Formula	Space group	Case	Theory	Remark	Result
orthorhombic ZnTaNbN4	Imma	-	GGA-PBEsol	-	density 7.993 g/cm³; mean distance to the nearest neighbour 2.051 Å; lattice constant a 6.146 Å; lattice constant b 6.148 Å; lattice constant c 8.693 Å; mean distance from Ta to its 6 nearest neighbours 2.086 Å
tetragonal SrPb2SnTe4	P4/mmm	neutral V(Sr), supercell size: 32 atoms	HSE	-	calculated widest gap near the Fermi level 0.820 eV; calculated gap between filled and empty levels 0.000 eV
hexagonal TaNb3C2N2	P-6m2	(11-20) facet, 4.5 Å thick film	r2SCAN+SOC	-	work function 4.0 eV
wolframite-type magnesium molybdate	-	Si(Mg), dopant: Si, 12.5%	DD-r2SCANH	-	calculated gap between filled and empty levels 2.418 eV; net spin moment of the cell 2 μB; largest spin moment on one atom 0.530 μB
hexagonal TaAl	P63/mmc	neutral Ta(Al), supercell size: 36 atoms	GGA-PBEsol	-	density of states within about 0.4 eV of the Fermi level 0.560 states/eV per atom
Y3MnAl3Ge2	P-62m	-	optB88-vdW	not the ground state	magnetic moment 0.2 μB/atom
orthorhombic B5P2AsSb2	Imm2	Ge(Sb) (site 1 of 2), 1-in-10 replacement	GGA-PBEsol	-	calculated widest gap near the Fermi level 0.293 eV; calculated gap between filled and empty levels 0.000 eV
Hf2ZrSnSe8	P3m1	S substituting for Se (site 2 of 8), 1 in 24	vdW-DF2	-	substitution energy -0.6 eV
Ti2Pt3Cu3	R32	(10-10) surface, 6.1 Å film	HSE12s	-	density of states within about 0.2 eV of the Fermi level 0.496 states/eV per atom
hexagonal TiNi2Al	P63/mmc	neutral Ti(Ni), relative to the pure elements, supercell of 32 atoms	r²SCAN	-	formation energy 2.1 eV
MgY3Ag4	P4/mmm	In substituting for Ag, 1 in 16	MS-PBEl	doubtful: it includes the strain energy of another functional's geometry	substitution energy -0.4 eV
FrYO2	P63/mmc	(11-20) surface, 8.9 Å film	r2SCAN+D3(BJ)	-	calculated smallest direct gap 1.976 eV